Simulation summary

| Formula | Case | Method | Remark | E_TS − E(separated reactants) [eV] | Surface reaction barrier starting from the adsorbed state [eV] |
|---|---|---|---|---|---|
| amorphous SiO2 with 4.1 OH/nm² | reaction [C4H10O3P]* + Ru(tmm)(CO)3 → [C4H10O3P]Ru(tmm)(CO)2* + CO (Ru(tmm)(CO)3 = tricarbonyl(trimethylenemethane)ruthenium) at a full inhibitor layer of butylphosphonic acid (bound by BuPO3H2 + OH* → PC4H10O3* + H2O; 3.4 per nm²), less one molecule per cell,, slab cell with a surface area of 1.45 nm² | ωB97M-V//r2SCAN+rVV10 | not checked against measurements; an unconfirmed saddle; one patch of a glass that a learned potential made; the slab has a lower form | 0.83 | 1.64 |